Crystal; Space group; Theory; Result; lab value
Y5ScCu4; P4/mmm, No. 123; PBEsol; "elastic constant C33 100.1 GPa; elastic constant C44 38.51 GPa; Poisson's ratio (Hill average) 0.275; longitudinal speed of sound in a polycrystal 4.482 km/s; transverse speed of sound in a polycrystal 2.499 km/s; elastic Debye temperature 297.6 K"; -
BaYZn2Ge2; P-3m1, No. 164; PBEsol; "elastic constant C33 82.42 GPa; elastic constant C44 39.53 GPa; Poisson's ratio (Hill average) 0.229; longitudinal speed of sound in a polycrystal 4.401 km/s; transverse speed of sound in a polycrystal 2.609 km/s; elastic Debye temperature 303.1 K"; -
HfTi3Pd2; P4mm, No. 99; PBEsol; "elastic constant C33 181.6 GPa; elastic constant C44 86.83 GPa; Poisson's ratio (Hill average) 0.320; longitudinal speed of sound in a polycrystal 5.117 km/s; transverse speed of sound in a polycrystal 2.634 km/s; elastic Debye temperature 345.7 K"; -
Li2AgAsSe4; I-42m, No. 121; r2SCAN; "elastic constant C33 36.53 GPa; elastic constant C44 13.95 GPa; highest zone-centre vibration of the computed cell 369.1 cm⁻¹; Poisson's ratio (Hill average) 0.352; longitudinal speed of sound in a polycrystal 3.343 km/s; transverse speed of sound in a polycrystal 1.599 km/s"; -
LaRuPdSi2; I-4m2; PBEsol; "elastic constant C33 191.5 GPa; elastic constant C44 97.31 GPa; Poisson's ratio (Hill average) 0.250; longitudinal speed of sound in a polycrystal 5.717 km/s; transverse speed of sound in a polycrystal 3.301 km/s; elastic Debye temperature 421.1 K"; -
chrome carbide (Cr3C2); R-3c, No. 167; r2SCAN; "elastic constant C33 421.5 GPa; elastic constant C44 59.87 GPa; Poisson's ratio (Hill average) 0.384; longitudinal speed of sound in a polycrystal 7.915 km/s; transverse speed of sound in a polycrystal 3.431 km/s; elastic Debye temperature 548.7 K"; Cr3C2 (Pnma): Poisson's ratio = 0.28
Li2CaAg2P2; R-3m, No. 166; PBEsol; "elastic constant C33 93.16 GPa; elastic constant C44 28.04 GPa; Poisson's ratio (Hill average) 0.258; longitudinal speed of sound in a polycrystal 4.852 km/s; transverse speed of sound in a polycrystal 2.772 km/s; elastic Debye temperature 357.8 K"; -
Y3CBi; P63/mmc; PBEsol; "elastic constant C33 109.1 GPa; elastic constant C44 6.86 GPa; Poisson's ratio (Hill average) 0.325"; -